Simulation summary

[transition-state theory on r2SCAN+rVV10] amorphous AlF3, ligand transfer F* + Si(CH3)4 → CH3* + SiF(CH3)3, which hands CH3 to a top Al atom (originally bonded to 5 F), 1.39 nm² cell (remark: this method missed its lab check on barriers; a lower path may exist; one site of one small amorphous model): log10 of the rate constant (s⁻¹) from the adsorbed state at 150 °C = -11.0, log10 of the rate constant (s⁻¹) from the adsorbed state at 250 °C = -6.6, log10 of the rate constant (s⁻¹) from the adsorbed state at 350 °C = -3.7
[transition-state theory on r2SCAN+rVV10] hydroxylated α-cristobalite SiO₂(101) with 4.9 single silanols per nm², reaction Sn-O-H* + HfCl4 → Sn-O-HfCl3* + HCl (next cycle's ligand exchange; following O-H* + SnCl4 → O-SnCl3* + HCl and then O-SnCl3* + H2O → O-SnCl2(OH)* + HCl and then O-SnCl2(OH)* + H2O → O-SnCl(OH)2* + HCl and then O-SnCl(OH)2* + H2O → O-Sn(OH)3* + HCl; the grafted Sn is bonded to one O and one OH of the surface), cell cross-section 1.63 nm² parallel to the surface (remark: this method missed its lab check on barriers; a lower path may exist; the products lie above the transition state): log10 of the rate constant in s⁻¹ from the adsorbed state at 100 °C = 0.3, log10 of the rate constant in s⁻¹ from the adsorbed state at 200 °C = 3.2, log10 of the rate constant in s⁻¹ from the adsorbed state at 300 °C = 5.0, log10 of the rate constant in s⁻¹ from the adsorbed state at 400 °C = 6.3
[transition-state theory on r2SCAN+rVV10] hydrogen-terminated Si(001)-2×1 surface, reaction GeCl4(g) + H* → GeCl3* + HCl(g) (exchange with a surface group; the two bonds swap partners) at a surface Si atom, cell cross-section 2.36 nm² parallel to the surface (remark: not checked against measurements): log10 of the rate constant in s⁻¹ from the adsorbed state at 800 °C = 6.0
[transition-state theory on rev-vdW-DF2//r2SCAN+rVV10] otherwise clean silicon (001)-(2×1) surface whose top atomic layer is germanium, reaction SnH2* → Sn* + H2(g) (elimination from an adsorbed fragment; the group's H leaves with one of its own H atoms) bridging neighbouring atoms of two dimers in one row (Ge and Ge), cell cross-section 2.36 nm² parallel to the surface (remark: not checked against measurements; the surface rearranged as it relaxed): log₁₀ of the first-order rate constant for crossing the barrier from the start of the path, in s⁻¹, at 400 °C = 7.3, log₁₀ of the first-order rate constant for crossing the barrier from the start of the path, in s⁻¹, at 600 °C = 8.6, log₁₀ of the first-order rate constant for crossing the barrier from the start of the path, in s⁻¹, at 800 °C = 9.5, log₁₀ of the first-order rate constant for crossing the barrier from the start of the path, in s⁻¹, at 1000 °C = 10.0
[transition-state theory on ωB97M-V//r2SCAN+rVV10] bare (0001) face of beta-phase Si₃N₄, etch step *NH2 + *NH → *N + NH3(g) (NH3 forming from NH2 and a neighbouring NH; once the site has reacted with 3 HF), simulation cell with a 1.50 nm² cross-section parallel to the surface (remark: not checked against measurements; the initial surface may have a lower form; the products lie above the transition state; the surface is metastable, as it has a lower form): log10 of the barrier-crossing rate constant in s⁻¹ at 25 °C = -4.9, log10 of the barrier-crossing rate constant in s⁻¹ at 250 °C = 2.9, log10 of the barrier-crossing rate constant in s⁻¹ at 600 °C = 7.2
[transition-state theory on RPBE//r2SCAN+rVV10] Cl-covered W(110) (5.3 Cl atoms per nm² on the terrace), etch step *WO2Cl + *Cl → WO2Cl2(g) (the W is an adatom, and takes Cl from the terrace), simulation cell with a 1.13 nm² cross-section parallel to the surface (remark: not checked against measurements; a higher saddle may lie on the way; the products lie above the transition state): log10 of the barrier-crossing rate constant in s⁻¹ at 25 °C = -6.5, log10 of the barrier-crossing rate constant in s⁻¹ at 250 °C = 1.6, log10 of the barrier-crossing rate constant in s⁻¹ at 600 °C = 5.9
[transition-state theory on rev-vdW-DF2//r2SCAN+rVV10] hydroxylated anatase-phase TiO₂ (001), terminal OH site density 4.7 per nm², reaction O-Ti(NMe2)3* + H2O → O-Ti(NMe2)2(OH)* + HNMe2 (co-reactant's ligand exchange; following O-H* + Ti(NMe2)4 → O-Ti(NMe2)3* + HNMe2; the grafted Ti is bonded to one O of the surface), cell cross-section 1.28 nm² parallel to the surface (remark: r2SCAN+rVV10 missed its lab check on barriers; a barrierless path may exist; a higher saddle may lie on the way; a lower path may exist): log10 of the rate constant in s⁻¹ from the adsorbed state at 300 °C = 6.2, log10 of the rate constant in s⁻¹ from the adsorbed state at 400 °C = 7.1
[transition-state theory on HSE06-D3(BJ)//r2SCAN+rVV10] otherwise H-covered Si(001)-2×1, with one Sn atom just under the site, reaction Cl* + H* → HCl(g) (recombinative desorption) at neighbouring atoms of two dimers in one row (Si-Cl and Si-H), 2.36 nm² cell (remark: r2SCAN+rVV10 missed its lab check on barriers; a lower path may exist; the products lie above the transition state): log₁₀ of the first-order rate constant for barrier crossing at 400 °C, in s⁻¹ = -7.7, log₁₀ of the first-order rate constant for barrier crossing at 600 °C, in s⁻¹ = -2.7, log₁₀ of the first-order rate constant for barrier crossing at 800 °C, in s⁻¹ = 0.4, log₁₀ of the first-order rate constant for barrier crossing at 1000 °C, in s⁻¹ = 2.6
[transition-state theory on r2SCAN+rVV10] otherwise H-covered GaN(0001), reaction NH2* + H* → NH* + H2(g) (elimination from an adsorbed fragment; the group's H leaves with the other site's H) at two neighbouring top atoms (Ga-NH2 and Ga-H), H on three top atoms in four, 1.05 nm² cell (remark: not checked against measurements; the surface rearranged as it relaxed): log₁₀ of the first-order rate constant for barrier crossing at 700 °C, in s⁻¹ = 4.0, log₁₀ of the first-order rate constant for barrier crossing at 900 °C, in s⁻¹ = 5.7, log₁₀ of the first-order rate constant for barrier crossing at 1100 °C, in s⁻¹ = 6.9
[transition-state theory on HSE06-D3(BJ)//r2SCAN+rVV10 with a CCSD(T) cluster correction] Cl-Ge(100) surface (2×1, 1 Cl on each dimer atom), etch step (*Ge)2(*GeCl)GeCl + H2O(g) + H2O(g) → (*Ge)2(*GeCl)Ge(OH) + HCl(g) + H2O(g) (H2O replacing Cl, with a second H2O as the proton's relay), computational cell spanning 1.28 nm² in the surface plane (remark: r2SCAN+rVV10 missed its lab check on barriers; a higher saddle may lie on the way; a lower path may exist; the products lie above the transition state; the saddle may be that of another motion): log10 of the rate constant in s⁻¹ for reaction from the adsorbed state at 25 °C = -4.4, log10 of the rate constant in s⁻¹ for reaction from the adsorbed state at 250 °C = 2.3, log10 of the rate constant in s⁻¹ for reaction from the adsorbed state at 600 °C = 5.7
[transition-state theory on rev-vdW-DF2//r2SCAN+rVV10] hydroxylated α-Al2O3(0001), with 15.3 bridging OH per nm², reaction O-AlMe2* + O3 → O-AlMe(CH2-OOOH)* (oxidant's insertion; following O-H* + AlMe3 → O-AlMe2* + CH4; the grafted Al is bonded to one O and one OH of the surface), 1.37 nm² cell (remark: not checked against measurements; a higher saddle may lie on the way; an electron probably moves on adsorption; its electronic state is in doubt; one determinant describes ozone poorly; the surface has already gained unpaired spins): log10 of the rate constant in s⁻¹ from the adsorbed state at 100 °C = 1.1, log10 of the rate constant in s⁻¹ from the adsorbed state at 200 °C = 3.5, log10 of the rate constant in s⁻¹ from the adsorbed state at 300 °C = 5.1, log10 of the rate constant in s⁻¹ from the adsorbed state at 400 °C = 6.2
[transition-state theory on rev-vdW-DF2//r2SCAN+rVV10] bare Si₀.₇₅Ge₀.₂₅(001)-2×1 surface, epitaxially strained to silicon (−1.0%), reaction Si2H6(g) → Si2H5* + H* (dissociative adsorption; Si2H5 goes to the Ge atom and H to the Si atom) at the two atoms of one dimer (bare Si and bare Ge), cell cross-section 2.36 nm² parallel to the surface (remark: r2SCAN+rVV10 missed its lab check on barriers; one random arrangement of the alloy): log10 of the rate constant in s⁻¹ from the adsorbed state at 800 °C = 9.9, log10 of the rate constant in s⁻¹ from the adsorbed state at 1000 °C = 10.2
[transition-state theory on RPBE//r2SCAN+rVV10] adsorbate-free GaN(11-20), reaction Be (adatom) + Ga (top layer) → Be (top layer) + Ga (adatom) (an adatom's exchange into the top layer), cell cross-section 1.14 nm² parallel to the surface (remark: not checked against measurements): log₁₀ of the first-order rate constant for barrier crossing at 700 °C, in s⁻¹ = 9.9, log₁₀ of the first-order rate constant for barrier crossing at 900 °C, in s⁻¹ = 10.5, log₁₀ of the first-order rate constant for barrier crossing at 1100 °C, in s⁻¹ = 10.9
[transition-state theory on r2SCAN+rVV10] adsorbate-free AlN(10-10), reaction Ga (adatom) + Al (top layer) → Ga (top layer) + Al (adatom) (an adatom's exchange into the top layer), cell cross-section 1.23 nm² parallel to the surface (remark: not checked against measurements): log₁₀ of the first-order rate constant for barrier crossing at 1100 °C, in s⁻¹ = 3.7, log₁₀ of the first-order rate constant for barrier crossing at 1350 °C, in s⁻¹ = 5.0, log₁₀ of the first-order rate constant for barrier crossing at 1600 °C, in s⁻¹ = 6.0
[transition-state theory on RPBE//r2SCAN+rVV10] Si(001)-(2×1) with spectator H adatoms and a single C atom buried directly below the reaction site, reaction Cl* + H* → HCl(g) (recombinative desorption) at neighbouring atoms of two dimers in one row (Si-Cl and Si-H), cell cross-section 2.36 nm² parallel to the surface (remark: r2SCAN+rVV10 missed its lab check on barriers; the products lie above the transition state; the saddle may be that of another motion): log₁₀ of the first-order rate constant for barrier crossing at 400 °C, in s⁻¹ = -6.1, log₁₀ of the first-order rate constant for barrier crossing at 600 °C, in s⁻¹ = -1.6, log₁₀ of the first-order rate constant for barrier crossing at 800 °C, in s⁻¹ = 1.3, log₁₀ of the first-order rate constant for barrier crossing at 1000 °C, in s⁻¹ = 3.3
[transition-state theory on HSE06-D3(BJ)//r2SCAN+rVV10] clean Si(001)-2×1, with one Sb atom just under the site, reaction SiH3CH3(g) → SiH2CH3* + H* (dissociative adsorption) at the two atoms of one dimer (bare Si and bare Si), 2.36 nm² cell (remark: r2SCAN+rVV10 missed its lab check on barriers; its electronic state is in doubt): log10 of the rate constant in s⁻¹ from the adsorbed state at 800 °C = 10.5, log10 of the rate constant in s⁻¹ from the adsorbed state at 1000 °C = 10.8
[transition-state theory on ωB97M-V//r2SCAN+rVV10] β-phase Ga₂O₃(010) surface after hydroxylation, with areal densities of 5.8 nm⁻² for terminal OH and 5.8 nm⁻² for bridging OH, reaction O-H* + O-GaMe2* → (O)2GaMe* + CH4 (later ligand exchange; following O-H* + GaMe3 → O-GaMe2* + CH4; the grafted Ga is bonded to one O and one OH of the surface), cell cross-section 1.37 nm² parallel to the surface (remark: r2SCAN+rVV10 missed its lab check on barriers): log₁₀ of the first-order rate constant for barrier crossing at 100 °C, in s⁻¹ = 2.3, log₁₀ of the first-order rate constant for barrier crossing at 200 °C, in s⁻¹ = 4.7, log₁₀ of the first-order rate constant for barrier crossing at 300 °C, in s⁻¹ = 6.2, log₁₀ of the first-order rate constant for barrier crossing at 400 °C, in s⁻¹ = 7.4
[transition-state theory on r2SCAN+rVV10] hydroxylated bixbyite In₂O₃(111), OH_br density = 3.4 nm⁻² (br = bridging), reaction O-H* + ZnCl2 → O-ZnCl* + HCl (first ligand exchange), cell cross-section 1.78 nm² parallel to the surface (remark: this method missed its lab check on barriers; the products lie above the transition state): log10 of the rate constant in s⁻¹ from the adsorbed state at 100 °C = -13.6, log10 of the rate constant in s⁻¹ from the adsorbed state at 200 °C = -7.8, log10 of the rate constant in s⁻¹ from the adsorbed state at 300 °C = -3.9, log10 of the rate constant in s⁻¹ from the adsorbed state at 400 °C = -1.3
[transition-state theory on rev-vdW-DF2//r2SCAN+rVV10] adsorbate-free AlN(10-10), reaction NH3(g) → NH2* + H* (dissociative adsorption; NH2 goes to the Al atom and H to the N atom) at two bonded surface atoms (bare Al and bare N), cell cross-section 1.23 nm² parallel to the surface (remark: r2SCAN+rVV10 missed its lab check on barriers): log10 of the rate constant in s⁻¹ from the adsorbed state at 1100 °C = 11.1, log10 of the rate constant in s⁻¹ from the adsorbed state at 1350 °C = 11.5, log10 of the rate constant in s⁻¹ from the adsorbed state at 1600 °C = 11.7
[transition-state theory on HSE06-D3(BJ)//r2SCAN+rVV10] clean amorphous HfO₂ surface, reaction HfCl4 → HfCl3* + Cl* (dissociative adsorption), calculated in a cell of 1.19 square nanometers (remark: r2SCAN+rVV10 missed its lab check on barriers; a lower path may exist; one patch of a glass that a learned potential made): log10 of the rate constant (s⁻¹) for reaction from the adsorbed state at 100 °C = 5.6, log10 of the rate constant (s⁻¹) for reaction from the adsorbed state at 200 °C = 7.1, log10 of the rate constant (s⁻¹) for reaction from the adsorbed state at 300 °C = 8.0, log10 of the rate constant (s⁻¹) for reaction from the adsorbed state at 400 °C = 8.7
[transition-state theory on rev-vdW-DF2//r2SCAN+rVV10] CaF₂ (111), ligand transfer F* + Si(CH3)4 → CH3* + SiF(CH3)3, which hands CH3 to a top Ca atom (originally bonded to 7 F), simulation cell with a 1.52 nm² cross-section parallel to the surface (remark: r2SCAN+rVV10 missed its lab check on barriers; a lower path may exist): log10 of the rate constant (s⁻¹) from the adsorbed state at 150 °C = -17.3, log10 of the rate constant (s⁻¹) from the adsorbed state at 250 °C = -11.5, log10 of the rate constant (s⁻¹) from the adsorbed state at 350 °C = -7.5
[transition-state theory on r2SCAN+rVV10] hexagonal La₂O₃(0001) hydroxylated to 10.0 OH/nm², reaction O-H* + ZrCp(NMe2)3 → O-Zr(C5H5)(NMe2)2* + HNMe2 (first ligand exchange), cell cross-section 1.20 nm² parallel to the surface (remark: this method missed its lab check on barriers): log10 of the rate constant in s⁻¹ from the adsorbed state at 100 °C = 9.9, log10 of the rate constant in s⁻¹ from the adsorbed state at 200 °C = 10.4, log10 of the rate constant in s⁻¹ from the adsorbed state at 300 °C = 10.7, log10 of the rate constant in s⁻¹ from the adsorbed state at 400 °C = 10.9
[transition-state theory on HSE06-D3(BJ)//r2SCAN+rVV10] amorphous InGaZnO₄ with 6.9 OH groups per square nanometer, reaction O-AlEt2* + H2O → O-AlEt(OH)* + C2H6 (co-reactant's ligand exchange; following O-H* + AlEt3 → O-AlEt2* + C2H6; the grafted Al is bonded to one O and one OH of the surface), cell cross-section 1.16 nm² parallel to the surface (remark: r2SCAN+rVV10 missed its lab check on barriers; one patch of a glass that a learned potential made; the reference surface relaxed to a lower form): log10 of the rate constant in s⁻¹ from the adsorbed state at 300 °C = 5.7, log10 of the rate constant in s⁻¹ from the adsorbed state at 400 °C = 6.7
[transition-state theory on r2SCAN+rVV10] adsorbate-free AlAs(110), reaction Si (adatom) + Al (top layer) → Si (top layer) + Al (adatom) (an adatom's exchange into the top layer), cell cross-section 1.36 nm² parallel to the surface (remark: not checked against measurements; a structure isn't fully relaxed): log₁₀ of the first-order rate constant for barrier crossing at 400 °C, in s⁻¹ = 2.6, log₁₀ of the first-order rate constant for barrier crossing at 550 °C, in s⁻¹ = 4.5, log₁₀ of the first-order rate constant for barrier crossing at 700 °C, in s⁻¹ = 5.8